DFT results

PET-MAD-S 1.6 (machine-learned potential) run on Lu3InC2F4 in Cm (remark: without LO-TO splitting) finished: highest phonon wavenumber at q = 0 (without LO–TO splitting) = 602 cm^-1
r2SCAN run on Pt3PdSi2 in C222 (remark: without LO-TO splitting) finished: highest phonon wavenumber at q = 0 (without LO–TO splitting) = 382 cm^-1
PET-OMAD-S (machine-learned potential) run on GaAlO3 in R-3 (remark: without LO-TO splitting) finished: highest phonon wavenumber at q = 0 (without LO–TO splitting) = 697 cm^-1
r2SCAN run on RbPtO6Cl in P312 (remark: without LO-TO splitting) finished: highest phonon wavenumber at q = 0 (without LO–TO splitting) = 749 cm^-1